The (101) facet of Pd$_2$Pt$_3$Al$_2$ intermetallic (Ibam) was studied in r2SCAN, where its surface energy per unit area equals 1.7 J m-2. Within r²SCAN+rVV10, the (10-1) surface of Tl3PmCl6 (P21/c) (remark: perhaps lowered by a distortion) is found to have a surface energy per unit area of 0.2 J m-2. Within r²SCAN+rVV10, the (11-1) surface of Pb5La2S8 (C2/m) is found to have a surface energy per unit area of 0.4 J m-2. The (01$\bar{1}$2) facet of Sr$_7$O(AsO$_4$)$_4$ (R$\bar{3}$m) was studied in r2SCAN, where its surface energy per unit area equals 0.6 J m-2. Within r²SCAN+rVV10, the (0001) facet of MoTeSe (P$\bar{6}$m2) is found to have a surface energy per unit area of 0.2 J m-2. The (100) surface of LaLuSe3 (Pnma) was studied in r²SCAN+rVV10, where its surface energy per unit area equals 0.8 J m-2. Within r2SCAN, the (100) facet of cesium nickel platinum germanide (Cs$_2$NiPt$_3$Ge$_4$) (P1) (without spin polarization) is found to have a surface energy per unit area of 0.3 J m-2. The (10$\bar{1}$0) facet of ordered Mg$_{0.25}$Zn$_{0.75}$O (P6$_3$mc) was studied in r2SCAN, where its surface energy per unit area equals 1.1 J m-2. The (01$\bar{1}$1) facet of ordered Mg$_{0.5}$Cd$_{0.5}$S (R32) was studied in r2SCAN, where its surface energy per unit area equals 0.4 J m-2. The (211) surface of BaFeO4 (Pnma) was studied in r2SCAN, where its surface energy per unit area equals 0.4 J m-2. The (01$\bar{1}$8) facet of ZrRe$_2$ intermetallic (R$\bar{3}$m) was studied in r2SCAN, where its surface energy per unit area equals 3.0 J m-2. The (0001) surface of KNaNb2Te4 (P-3m1) was studied in r²SCAN+rVV10, where its surface energy per unit area equals 0.6 J m-2. Within r2SCAN, the (1$\bar{1}$0) facet of Na$_{14}$Cd$_3$Sb$_4$O$_{20}$ (P$\bar{1}$) is found to have a surface energy per unit area of 0.9 J m-2. The (011) facet of Ag$_3$As$_2$O$_7$ (Pnma) was studied in r2SCAN, where its surface energy per unit area equals 0.3 J m-2. Within r2SCAN, the (001) facet of yttrium scandium oxide (Y$_3$Sc$_7$O$_{14}$) (P1) is found to have a surface energy per unit area of 1.3 J m-2. A (421̄)-oriented surface of Ba₄CeMn₃(PO₄)₈ (C2/m, #12) was studied in r2SCAN, where its surface energy per unit area equals 0.7 J m-2. Within r²SCAN+rVV10, the (110) surface of InAlP2 (I-42d) is found to have a surface energy per unit area of 1.0 J m-2. Within r2SCAN, the (10$\bar{1}$1) facet of nickeline (NiAs) (without spin polarization) is found to have a surface energy per unit area of 0.9 J m-2. Within r2SCAN, the (010) facet of PdSbO$_4$ (P2$_1$/c) is found to have a surface energy per unit area of 1.1 J m-2. The (11$\bar{2}$0) facet of platinum boride (Pt$_3$B) (P6$_3$22) was studied in r2SCAN, where its surface energy per unit area equals 1.4 J m-2. The (100) facet of LiBC (I4$_1$md) was studied in r2SCAN, where its surface energy per unit area equals 1.1 J m-2. Within PBEsol, the (110) facet of titanium vanadium iridium oxide (Ti$_3$VIr$_2$O) (Fd$\bar{3}$m) is found to have a surface energy per unit area of 2.5 J m-2. The (11$\bar{2}$0) facet of NaSr$_3$CdAsS$_3$ (R3m) was studied in r2SCAN, where its surface energy per unit area equals 0.8 J m-2. The (20$\bar{2}$5) facet of Y$_2$WIr$_3$ intermetallic (R$\bar{3}$m) was studied in r2SCAN, where its surface energy per unit area equals 2.2 J m-2.